Computed values

Crystal, Space group, Theory, Result
cubic ordered Rb0.5K0.5Cl, Fm-3m, DFT (PBEsol), "lowest zone-center optical phonon frequency (negative if imaginary) 96.44 cm-1; orientationally averaged electronic relative permittivity εr,∞ 2.729; long-wavelength index of refraction (isotropic average) 1.652; birefringence Δn (ne − no) 0.000"
trigonal Ni6Cu3Sn2Sb, P-3m1, DFT (PBEsol), lowest zone-center optical phonon frequency (negative if imaginary) 51.43 cm-1
monoclinic Pd4AgSn, C2/m, PET-OMAD-S (machine-learned potential), lowest zone-center optical phonon frequency (negative if imaginary) 101.3 cm-1
tetragonal SrLa4, I4/mmm, PET-OMat-S (machine-learned potential), lowest zone-center optical phonon frequency (negative if imaginary) 35.74 cm-1
hexagonal Mg3PtAl3Ge2, P-62m, DFT (PBEsol), lowest zone-center optical phonon frequency (negative if imaginary) 104.2 cm-1
tetragonal Ru2CuO6, P42/mnm, DFT (PBEsol), lowest zone-center optical phonon frequency (negative if imaginary) 109.9 cm-1
Ag4SnSb, P4/mmm, DFT (PBEsol), lowest zone-center optical phonon frequency (negative if imaginary) 47.28 cm-1
monoclinic Zr8N2O3, C2/m, DFT (PBEsol), lowest zone-center optical phonon frequency (negative if imaginary) 128.6 cm-1
Y2ScGaN4, C2/m, MACE-MPA-0+D3(BJ) (machine-learned potential), lowest zone-center optical phonon frequency (negative if imaginary) 39.52 cm-1
rhombohedral Cr2GaC, R-3m, SevenNet-0 (machine-learned potential), lowest zone-center optical phonon frequency (negative if imaginary) 96.27 cm-1
tetragonal CaLaZn, I4mm, DFT (PBEsol), lowest zone-center optical phonon frequency (negative if imaginary) 102.4 cm-1
LaCoAs2, P4/nmm, PET-OMat-S (machine-learned potential), lowest zone-center optical phonon frequency (negative if imaginary) -46.71 cm-1